SiC (silicon carbide) (P6̄m2) / PET-MAD-S 1.6 (machine-learned potential) / structural energy difference relative to the R3m form: 1413 meV atom⁻¹